Calculated properties

At the r2SCAN+rVV10 level, the (110) zincblende magnesium selenide surface shows a specific surface energy of 0.64 J/m^2.

At the r2SCAN+rVV10 level, the (01-15) ZnHgSe2 surface in R3m (remark: may be polar) shows a specific surface energy of 0.48 J/m^2.

According to r2SCAN meta-GGA, the (10-17) surface of SrMg(CO3)2 in R-3 has a specific surface energy of 0.64 J/m^2.

According to r2SCAN+rVV10, the (101) surface of LiBH3 in P21/c has a specific surface energy of 0.28 J/m^2.

At the r2SCAN meta-GGA level, the (001) AlCoSi surface in P21/m (NSP calculation) shows a specific surface energy of 1.59 J/m^2.

At the r2SCAN meta-GGA level, the (110) surface of Cu6CrO8 in Fm-3m shows a specific surface energy of 0.77 J/m^2.

At the r2SCAN+rVV10 level, the (100) BaNaBS3 surface in P21/c shows a specific surface energy of 0.50 J/m^2.

At the r2SCAN meta-GGA level, the (111) BiLiCs2F6 surface in Fm-3m shows a specific surface energy of 0.23 J/m^2.

At the r2SCAN meta-GGA level, the (131) surface of Ti3Mo3B4 in Amm2 shows a specific surface energy of 3.18 J/m^2.

At the r2SCAN meta-GGA level, the (121) SnCrCuSe4 surface in Imma shows a specific surface energy of 0.52 J/m^2.

According to r2SCAN meta-GGA, the (01-12) surface of PbMgO3 in R-3 has a specific surface energy of 1.19 J/m^2.

According to r2SCAN meta-GGA, the (103) CuPd4Fe3 surface in P4/mmm has a specific surface energy of 1.79 J/m^2.

According to GGA-PBEsol, the (170) surface of Sm3Co2Ge3 in Cmcm (no spin) has a specific surface energy of 1.19 J/m^2.

At the r2SCAN meta-GGA level, the (100) V4CuLi3O12 surface in C2 shows a specific surface energy of 0.60 J/m^2.

At the r2SCAN meta-GGA level, the (001) surface of Ho2NiSi in Amm2 (no spin) shows a specific surface energy of 0.90 J/m^2.

According to r2SCAN meta-GGA, the (101) InCoMn2 surface in Imm2 has a specific surface energy of 1.45 J/m^2.

According to r2SCAN meta-GGA, the (101) Al8Cr4Tb surface in I4/mmm has a specific surface energy of 1.64 J/m^2.

At the r2SCAN meta-GGA level, the (211) full-Heusler MnNi2Sb surface shows a specific surface energy of 1.18 J/m^2.

According to r2SCAN+rVV10, the (031) SnZnAg2Se2S2 surface in C2 has a specific surface energy of 0.58 J/m^2.

At the r2SCAN meta-GGA level, the (21-31) surface of C40 TaSi2 in P6422 shows a specific surface energy of 2.28 J/m^2.

According to r2SCAN meta-GGA, the (101) MnNb8 surface in I4/mmm has a specific surface energy of 2.42 J/m^2.

At the r2SCAN+rVV10 level, the (112) ZnCuAgGeTe4 surface in I-4 (remark: may be polar) shows a specific surface energy of 0.52 J/m^2.

At the r2SCAN meta-GGA level, the (110) Fe5Mn3 surface in Cmmm shows a specific surface energy of 1.91 J/m^2.

According to r2SCAN+rVV10, the (011) surface of BaTeS3 in Pnma has a specific surface energy of 0.35 J/m^2.